Calculations on AgH4MoNS4 in I-4 with HSE06+D3 yield a calculated bandgap of 2.13 eV.
With PBEsol, we obtain for Cd2Ge2AsP2Sb in C2 (remark: without LO-TO splitting) a top zone-centre optical mode of 337 cm-1.
Calculations on aluminum gallium nitride (Al4GaN5) in Immm with r²SCAN yield an a of 2.882 angstrom, a unit cell dimension b of 4.076 angstrom, a lattice constant c of 14.42 angstrom, a theoretical density of 4.856 g/cm^3 and a mean nearest-neighbour distance of 2.021 angstrom.
With r²SCAN, we obtain for calcium lead tin oxide (Ca2PbSnO6) in P2_1/c a theoretical density of 6.406 g/cm^3, a mean nearest-neighbour distance of 2.129 angstrom, an a of 5.586 angstrom, a unit cell dimension b of 5.802 angstrom, a lattice constant c of 9.780 angstrom and a β (conventional cell) of 124.8 deg.
With PET-OMAD-S (machine-learned potential), we obtain for chalcopyrite AgAlTe2 (+1.6% strain along [110], no Poisson relaxation) a total energy per atom referenced to zero strain of 1.701 meV per atom and a longitudinal stress in uniaxial tension (+) or compression (−) of 1.127 GPa.
Calculations on NiPdZn5 in P4/mmm with r²SCAN yield a volume per atom of 14.2 Å³ per atom.
Calculations on VRu2Zn in P4/mmm (at 12 GPa) with PET-OMAD-S (machine-learned potential) (remark: without LO-TO splitting) yield a top zone-centre optical mode of 303 cm-1.
With evGW0@r2SCAN, we obtain for palladium lead fluoride (PdPbF6) in R-3 (biaxial ε∥ = +2%, (0001) plane) a calculated bandgap of 5.05 eV.